First-principles data

marcasite-type RuAs2 in Pnnm, (100) surface, 5.4 Å film by PBE => surface energy per unit area 1.89 J/m2
PbFCl-type PrOCl in #129, (100) surface plane, 4.0 Å film by PET-OMat-S (machine-learned potential) => surface energy per unit area 0.42 J/m2
Ag in #166, (0001) surface plane, 21.8 Å film by PBE => surface energy per unit area 0.77 J/m2 [measured: Ag (Fm-3m): mean surface energy = 1.14 J/m²]
TiWO$_4$ in #119, (100) surface plane, 7.8 Å film by WC (remark: doubtful: it includes the strain energy of another functional's geometry) => surface energy per unit area 1.09 J/m2